DFT results

Formula; Space group; Method; Result
cubic ScRhBi; F-43m; r²SCAN; "interband ε2 (0.5 eV) 26; interband ε2 (0.75 eV) 6.4; interband ε2 (1 eV) 2.5; interband ε2 (1.25 eV) 1.2; interband ε2 (1.5 eV) 0.97; interband ε2 (2 eV) 8.6"
orthorhombic Pd4AuGa; Cmmm; r²SCAN; "interband ε2 (3 eV) 10; interband ε2 (5 eV) 5.6"
hexagonal LaAgAs; P63/mmc; r²SCAN; "interband ε2 (0.5 eV) 8.0; interband ε2 (0.75 eV) 4.3; interband ε2 (1 eV) 8.2; interband ε2 (1.25 eV) 11; interband ε2 (1.5 eV) 16; interband ε2 (2 eV) 11"
orthorhombic WMo2NiB3; Cmcm; r²SCAN; "interband ε2 (3 eV) 17; interband ε2 (5 eV) 14"
tetragonal Sc2Rh5BeB2; P4/mbm; r²SCAN; "interband ε2 (0.5 eV) 34; interband ε2 (0.75 eV) 18; interband ε2 (1 eV) 24; interband ε2 (1.25 eV) 23; interband ε2 (1.5 eV) 21; interband ε2 (2 eV) 19"
monoclinic Mg2PdZnGa; P21/m; r²SCAN; "interband ε2 (0.5 eV) 91; interband ε2 (0.75 eV) 71; interband ε2 (1 eV) 55; interband ε2 (1.25 eV) 39; interband ε2 (1.5 eV) 24; interband ε2 (2 eV) 15"
tetragonal ordered Ba0.5Sr0.5Ga; P4/mmm; r²SCAN; "interband ε2 (3 eV) 6.1; interband ε2 (5 eV) 4.4"
Mg2Pd2Zn15; R-3m; r²SCAN; "interband ε2 (3 eV) 12; interband ε2 (5 eV) 3.9"
cubic YHfRu2; Fm-3m; r²SCAN; "interband ε2 (0.5 eV) 18; interband ε2 (0.75 eV) 12; interband ε2 (1 eV) 6.1; interband ε2 (1.25 eV) 13; interband ε2 (1.5 eV) 22; interband ε2 (2 eV) 16"
Pt2AsO6; P42/mnm; r²SCAN; "interband ε2 (3 eV) 4.1; interband ε2 (5 eV) 5.9"
trigonal La3BiTe2; P-3m1; r2SCAN+rVV10; "interband ε2 (3 eV) 7.2; interband ε2 (5 eV) 9.4"
orthorhombic AgCuS2; Pmmm; r²SCAN; "interband ε2 (0.5 eV) 15; interband ε2 (0.75 eV) 7.9; interband ε2 (1 eV) 14; interband ε2 (1.25 eV) 4.0; interband ε2 (1.5 eV) 4.9; interband ε2 (2 eV) 7.8"